Computed values

Q: What does HSE06 hybrid DFT give for Ba3In2As2P2 (space group Cm) (-0.75% biaxial strain in the (001) plane)?
A: The a is 14.80 Å, the cell parameter along the b axis is 4.395 Å, the c-axis lattice parameter is 10.26 Å, the ρ is 5.139 g/cm3, the mean NN distance is 2.785 Å and the shortest Ba–neighbor distance in the first coordination shell is 3.149 Å.

Task: estimate the r2SCAN meta-GGA result for MoMnCo6 (space group P-6m2) (remark: doubtful).
Answer: a 5.031 Å, c-axis lattice parameter 4.155 Å, ρ 9.197 g/cm3 and mean NN distance 2.483 Å